First-principles data

Q: What does SevenNet-0 (machine-learned potential) give for Pb₄SSe₂Te (space group R3m, #160) (remark: without LO-TO splitting)?
A: The highest optical phonon frequency at Γ is 180 cm⁻¹.

Task: estimate the PBEsol result for Al₅N₂SbP₂ (space group Cm, #8).
Answer: enthalpy of formation -0.60 eV/atom

Task: estimate the r2SCAN result for NiSi2 (space group Fm-3m) (+6.75% shear strain between [110] and [001]) (remark: without LO-TO splitting).
Answer: highest optical phonon frequency at Γ 358 cm⁻¹

Task: estimate the r2SCAN+SOC result for Ba₄AgZn (space group P4/mmm, #123).
Answer: mean density of states in a window of roughly ±0.2 eV centred on EF 1.090 states/eV per atom

Q: What does r2SCAN give for YAg₂Zn₂ (space group I4/mmm, #139)?
A: The mean atomic volume is 19.2 Å3/atom.

Task: estimate the r2SCAN result for AlNiP (space group I4/mmm, #139).
Answer: crystal density 4.926 g/cc, mean distance to the closest neighbouring atom 2.384 Å, cell length a 3.791 Å, lattice parameter c 10.94 Å and average Al-site bond length (9 nearest neighbors) 2.560 Å

Task: estimate the HSE06 result for Ca₃YLu₂Ir₆ (space group Cmmm, #65).
Answer: Debye temperature (elastic) 263.7 K

Task: estimate the PET-OMAD-S (machine-learned potential) result for In₅Al₂P₄As₃ (space group R3m, #160).
Answer: mean atomic volume 25.0 Å3/atom

Task: estimate the r2SCAN result for SrCaO₂ (space group I4₁/amd, #141).
Answer: relative permittivity εr (electronic contribution, averaged over directions) 3.525, long-wavelength refractive index n∞ averaged over polarisation directions 1.878 and refractive index difference ne − no 0.001

Task: estimate the CAM-B3LYP result for Na₂LiSbSe₄ (space group I4̄, #82) (in the Na₂LiPSe₄ lattice).
Answer: calculated E_gap 4.95 eV

Q: What does MACE-MPA-0 (machine-learned potential) give for ZrPtAg₂ (space group Cmcm, #63)?
A: The lowest optical-branch frequency at the BZ center (negative for an imaginary mode) is 29.79 cm⁻¹.

Task: estimate the r2SCAN result for Zr₄C₂SbTe (space group P6̄m2, #187).
Answer: enthalpy of formation -1.01 eV/atom

Task: estimate the MACE-MPA-0 (machine-learned potential) result for YTi₂ (space group R3̄m, #166).
Answer: enthalpy of formation 0.26 eV/atom

Q: What does PBEsol give for K2CdGeO4 (space group I-4)?
A: The electron effective mass m* is 0.39 m_0.

Task: estimate the PBEsol result for RbCd4P2Bi (space group R-3m).
Answer: mean atomic volume 27.3 Å3/atom

Task: estimate the PBEsol result for Mg₂AlGa₃O₈ (space group R3̄m, #166) (strained +3% in shear between [112̄0] and [11̄00]).
Answer: lowest optical-branch frequency at the BZ center (negative for an imaginary mode) 132.1 cm⁻¹, relative permittivity εr (electronic contribution, averaged over directions) 3.588 and long-wavelength refractive index n∞ averaged over polarisation directions 1.894